cubic ThCu4Zn(3 3 1) surface (space group F-43m, #216)
functional: r2SCAN meta-GGA
adsorption energy of intact CH4 (r²SCAN): -0.22 eV